[r²SCAN+D3(BJ)] SnPbO2 (space group P21/m), 4 + 4 superlattice: density = 7.973 g/cm³, mean distance to the nearest neighbour = 2.232 Å, lattice constant a = 4.909 Å, lattice constant b = 3.877 Å, lattice constant c = 15.67 Å, β of the conventional cell = 90.50 °
[r²SCAN] Zr₆Ga₂CN (space group C2/m, No. 12), 1/1 superlattice: density = 6.768 g/cm³, mean distance to the nearest neighbour = 2.400 Å, lattice constant a = 11.46 Å, lattice constant b = 3.410 Å, lattice constant c = 8.946 Å, β of the conventional cell = 90.31 °
[r²SCAN] Co₂Al₂Ga (space group P3̄m1, No. 164): density = 6.012 g/cm³, mean distance to the nearest neighbour = 2.408 Å, lattice constant a = 3.985 Å, lattice constant c = 4.851 Å, mean distance from Ga to its 6 nearest neighbours = 2.402 Å
[HSE06+D3] AgPO₂ (space group Pm, No. 6): density = 4.532 g/cm³, mean distance to the nearest neighbour = 1.701 Å, lattice constant a = 4.941 Å, lattice constant b = 2.725 Å, lattice constant c = 5.140 Å, β of the conventional cell = 115.3 °
[r²SCAN] Ta₂Mo₃W₃ (space group Pmmm, No. 47), 1/1 superlattice: density = 15.31 g/cm³, mean distance to the nearest neighbour = 2.746 Å, lattice constant a = 3.192 Å, lattice constant b = 4.516 Å, lattice constant c = 9.039 Å, mean distance from W to its 8 nearest neighbours = 2.762 Å
[r²SCAN] CrFePt₂ (space group Pmm2, No. 25) (remark: not the ground state): density = 14.18 g/cm³, mean distance to the nearest neighbour = 2.678 Å, lattice constant a = 2.801 Å, lattice constant b = 4.521 Å, lattice constant c = 4.606 Å, mean distance from Pt to its 12 nearest neighbours = 2.756 Å
[HSE] Mg₂TiGeO₆ (space group Amm2, No. 38), 2/2 superlattice: density = 4.713 g/cm³, mean distance to the nearest neighbour = 1.939 Å, lattice constant a = 14.11 Å, lattice constant b = 2.834 Å, lattice constant c = 9.346 Å, mean distance from Ge to its 6 nearest neighbours = 1.905 Å
[GGA-PBEsol] Fe2PtPdSiGe (space group P4mm), 2 + 2 superlattice: density = 10.79 g/cm³, mean distance to the nearest neighbour = 2.390 Å, lattice constant a = 3.556 Å, lattice constant c = 12.51 Å, mean distance from Si to its 9 nearest neighbours = 2.459 Å, mean distance from Ge to its 9 nearest neighbours = 2.508 Å
[r²SCAN] AuCuCoSn (space group Pmmm, No. 47): density = 12.30 g/cm³, mean distance to the nearest neighbour = 2.671 Å, lattice constant a = 3.652 Å, lattice constant b = 3.898 Å, lattice constant c = 4.156 Å
[r²SCAN] PdPtSi (space group P4/mmm), 2 + 2 superlattice: density = 11.83 g/cm³, mean distance to the nearest neighbour = 2.459 Å, lattice constant a = 3.951 Å, lattice constant c = 11.85 Å, mean distance from Pt to its 10 nearest neighbours = 2.700 Å, mean distance from Pd to its 10 nearest neighbours = 2.696 Å
[GGA-PBEsol] YGa₂Sb (space group P4/mmm, No. 123): density = 6.850 g/cm³, mean distance to the nearest neighbour = 3.087 Å, lattice constant a = 4.456 Å, lattice constant c = 4.274 Å, mean distance from Y to its 12 nearest neighbours = 3.108 Å
[r²SCAN] AgHgAlGaO₄ (space group P3m1, No. 156), 1/1 superlattice: density = 8.041 g/cm³, mean distance to the nearest neighbour = 2.030 Å, lattice constant a = 2.942 Å, lattice constant c = 12.92 Å, mean distance from Al to its 6 nearest neighbours = 1.940 Å, mean distance from Ga to its 6 nearest neighbours = 1.983 Å
[GGA-PBEsol] CrPt (space group P4/mmm): density = 15.55 g/cm³, mean distance to the nearest neighbour = 2.633 Å, lattice constant a = 2.633 Å, lattice constant c = 3.807 Å, mean distance from Cr to its 12 nearest neighbours = 2.652 Å
[r²SCAN] MnRuAs₂P₂ (space group P2/m, No. 10), 1/1 superlattice (remark: doubtful): density = 6.684 g/cm³, lattice constant a = 5.223 Å, lattice constant b = 2.903 Å, lattice constant c = 6.027 Å, mean distance from As to its 4 nearest neighbours = 2.399 Å
[r²SCAN] CsKCeI₅Br (space group Cm, No. 8), 1/1 superlattice: density = 4.099 g/cm³, mean distance to the nearest neighbour = 3.099 Å, lattice constant a = 14.49 Å, lattice constant b = 8.366 Å, lattice constant c = 6.965 Å, β of the conventional cell = 99.83 °
[r²SCAN] SnWO₄ (space group I4₁md, No. 109): density = 8.389 g/cm³, mean distance to the nearest neighbour = 2.010 Å, lattice constant a = 6.670 Å, lattice constant c = 6.523 Å, mean distance from W to its 6 nearest neighbours = 2.008 Å
[HSE] Li₂GeTe₃ (space group Imm2, No. 44): density = 4.304 g/cm³, mean distance to the nearest neighbour = 2.617 Å, lattice constant a = 4.272 Å, lattice constant b = 13.16 Å, lattice constant c = 6.442 Å, mean distance from Ge to its 4 nearest neighbours = 2.620 Å
[HSE] Na₂Sr₂ZnHgBi₂ (space group P4̄m2, No. 115), 2/2 superlattice: density = 6.134 g/cm³, mean distance to the nearest neighbour = 3.409 Å, lattice constant a = 5.568 Å, lattice constant c = 15.81 Å, mean distance from Hg to its 8 nearest neighbours = 3.421 Å, mean distance from Zn to its 8 nearest neighbours = 3.407 Å
[r²SCAN] Pt₃Rh₃Mg₄In₂ (space group P4/mmm, No. 123), 1/1 superlattice: density = 10.75 g/cm³, mean distance to the nearest neighbour = 2.713 Å, lattice constant a = 4.394 Å, lattice constant c = 9.766 Å, mean distance from Rh to its 8 nearest neighbours = 2.734 Å, mean distance from Pt to its 8 nearest neighbours = 2.735 Å
[r²SCAN] MgLaGa4 (space group F-43m): density = 5.958 g/cm³, mean distance to the nearest neighbour = 2.951 Å, lattice constant a = 7.899 Å, mean distance from Mg to its 16 nearest neighbours = 3.311 Å
[GGA-PBEsol] Zr2Mn2GaGeC2 (space group P3m1), 2 + 2 superlattice: density = 7.124 g/cm³, mean distance to the nearest neighbour = 2.242 Å, lattice constant a = 3.130 Å, lattice constant c = 25.20 Å, mean distance from Ga to its 6 nearest neighbours = 2.787 Å, mean distance from Ge to its 6 nearest neighbours = 2.705 Å
[r²SCAN] Mg₂TaPt₃ (space group P4/mmm, No. 123): density = 14.34 g/cm³, mean distance to the nearest neighbour = 2.764 Å, mean distance from Pt to its 12 nearest neighbours = 2.816 Å
[r²SCAN] W₆SnPb (space group Pm3̄, No. 200), 1/1 superlattice: density = 17.41 g/cm³, mean distance to the nearest neighbour = 2.633 Å, lattice constant a = 5.147 Å, mean distance from Sn to its 12 nearest neighbours = 2.872 Å, mean distance from Pb to its 12 nearest neighbours = 2.882 Å
[GGA-PBEsol] NbCuNi (space group Imma, No. 74), 1/1 superlattice: density = 9.229 g/cm³, mean distance to the nearest neighbour = 2.514 Å, lattice constant a = 4.749 Å, lattice constant b = 4.834 Å, lattice constant c = 6.745 Å, mean distance from Cu to its 6 nearest neighbours = 2.385 Å